Task: estimate the CCSD(T)//ωB97X-D3(BJ) result for the reaction BCl(NH3)(g) → B(NH3)(g) + Cl(g) (remark: not checked against measurements).
Answer: bond dissociation energy at 0 K 4.88 eV

Q: What does r²SCAN-D4//ωB97X-D3(BJ) give for the gas-phase dissociation SiMe2(SH) → SiMe(SH) + CH3 (remark: not checked against measurements)?
A: The bond dissociation energy at 0 K is 2.29 eV.